crystal	symmetry	system	theory	remark	result
NbCrGe	P-62m	dilute Mn solute	DFT (r2SCAN)	it replaces Cr; with a chemical potential of 0.0 eV for the replaced atom	heat of solution from its element -0.45 eV
tetragonal CuGdAs$_2$	P4/nmm, #129	(102) face, outermost layer CuAs, subsurface Gd	DFT (r2SCAN)	-	moment within spheres of topmost atoms (Gd) 7.03 μB
CuMg6ZnO8	P4/mmm	(001) surface, ending in MgZnO2 over Mg2O2	DFT (r2SCAN)	-	work function 3.55 eV
monoclinic ordered Hf$_{0.5}$Ti$_{0.5}$O$_2$	P2/c, #13	$\mathrm{V_{O}}$, 4g (0.24, 0.08, 0.59)	r2SCAN with HSE06 band edges	further charges may be stable	zero phonon line (hole capture at charge +1) 3.73 eV; relaxation energy (hole capture at charge +1) 0.84 eV; mean phonon energy (hole capture at charge +1) 72 meV; lower bound on the Huang Rhys factor (hole capture at charge +1) 11.6; classical barrier to nonradiative capture (hole capture at charge +1) 2.49 eV; emission peak if radiative (hole capture at charge +1) 2.89 eV